Simulation summary

Q: What does SCAN give for GaInScN3 in No. 156 (-1.6% biaxial strain in the (10-10) plane)?
A: The atomic volume is 10.9 Å3/atom.

Q: What does PET-OMAD-S (machine-learned potential) give for Mg4SSe2Te in No. 8 (remark: without LO-TO splitting)?
A: The top zone-centre optical mode is 324 cm⁻¹.

Q: What does LAK give for Sr2ZrTiO6 in Fm-3m?
A: The formation energy from the elements is -3.56 eV per atom.

Q: What does SCAN give for PtHgSeTe in P4/mmm (on the lattice of PtPbSeTe)?
A: The theoretical band gap is 0.00 eV.